Formula	Symmetry	Method	E_form [eV per atom]
Ga₂Zn₈Ag	C2/m, monoclinic	r2SCAN	0.0
Ag₃GeI₂F₆	C2/m, monoclinic	r2SCAN	-1.6
La3GaN	Pm-3m	r2SCAN+rVV10	-1.0
MoPd9Ag2	P4/mmm	r2SCAN	0.0
CuHgPO4	C2/m	r2SCAN	-1.5
TlHgScBr6	P312	r2SCAN+rVV10	-1.2
Ba2CdGa7	P-4m2	r2SCAN	-0.5
Bi₂PdRhSr	P2₁/m, monoclinic	r2SCAN+rVV10	-0.6